* nickel ruthenium silicide (NiRu3Si8) (space group Pm-3m, #221): r2SCAN meta-GGA (remark: doubtful: it includes the strain energy of another functional's geometry) mixing enthalpy with respect to Fm-3m NiSi2 and Fm-3m RuSi2 -47.26 meV atom⁻¹
* nickel ruthenium silicide (NiRuSi4) (space group P4/mmm, #123): r2SCAN meta-GGA (remark: doubtful: it includes the strain energy of another functional's geometry) mixing enthalpy with respect to Fm-3m NiSi2 and Fm-3m RuSi2 -62.92 meV atom⁻¹